{"compound": "Au₂Zn", "space_group": "Fd-3m", "method": "DFT-PBEsol", "frequency of the lowest Γ-point optical mode (negative values denote imaginary frequencies) [cm-1]": -60.64}
{"compound": "AuCuIn", "space_group": "F-43m", "method": "DFT-PBEsol", "frequency of the lowest Γ-point optical mode (negative values denote imaginary frequencies) [cm-1]": 132.7}
{"compound": "Ba₂TiTaO₆", "space_group": "P4/mmm", "method": "MACE-MPA-0 (machine-learned potential)", "frequency of the lowest Γ-point optical mode (negative values denote imaginary frequencies) [cm-1]": 96.77}
{"compound": "NaMgSb", "space_group": "P4/nmm", "system": "-3.6% biaxial strain in the (001) plane", "method": "SevenNet-l3i5 (machine-learned potential)", "frequency of the lowest Γ-point optical mode (negative values denote imaginary frequencies) [cm-1]": 66.16}
{"compound": "PtCu₃", "space_group": "Pm-3m", "method": "DFT-PBE", "frequency of the lowest Γ-point optical mode (negative values denote imaginary frequencies) [cm-1]": 134.9}
{"compound": "Co2RuSi", "space_group": "Fm-3m", "method": "DFT-PBEsol", "frequency of the lowest Γ-point optical mode (negative values denote imaginary frequencies) [cm-1]": 173.6}
{"compound": "wurtzite aluminum arsenide", "space_group": "P6₃mc", "method": "GFN1-xTB (tight binding)", "frequency of the lowest Γ-point optical mode (negative values denote imaginary frequencies) [cm-1]": 38.27}
{"compound": "GeSi₅", "space_group": "P3m1", "system": "at 1 GPa", "method": "DFT-PBE", "frequency of the lowest Γ-point optical mode (negative values denote imaginary frequencies) [cm-1]": 60.77}